Computed values

formula & symmetry & functional & result \\
\hline
cubic Lu4Ru7Ge6 & Im-3m, No. 229 & r²SCAN & real part of the dielectric function at 633 nm 4.7; imaginary part of the dielectric function at 633 nm 25 \\
tetragonal Sr5Ga2Sn & I4/mcm, No. 140 & r²SCAN & cell volume per atom 35.9 A^3/atom \\
monoclinic Rb3LaV2O8 & P21/m, No. 11 & r²SCAN & average Bader volume per Rb atom 24.7 Å3; average Bader volume per La atom 18.6 Å3; average Bader volume per V atom 7.4 Å3; average Bader volume per O atom 16.7 Å3 \\
GdCmV2O8 & I-4m2 & r²SCAN & avg. Bader charge (Gd) 2.26 e; ⟨q_Bader⟩(Cm) 2.23 e; avg. Bader charge (V) 2.26 e; avg. Bader charge (O) -1.13 e \\
monoclinic AlGeBr5 & Cc, No. 9 & r2SCAN+SOC & spin splitting of the valence band 10 meV; valence-band spin-splitting coefficient α 0.22 eV Å; SOC-induced conduction-band spin splitting 15 meV \\
trigonal RaSr2Bi2 & P-3m1, No. 164 & r2SCAN+rVV10 & conduction-band effective mass 0.14 mₑ \\
tetragonal SrPd2ZnGa & I-4m2, No. 119 & r²SCAN & L* value 85; color coordinate a* 4; CIE 1976 b* coordinate 12; chroma (C*_ab) 13 \\
rhombohedral CaReBr6 & R-3, No. 148 & HSE & calculated band gap E_g 2.49 eV \\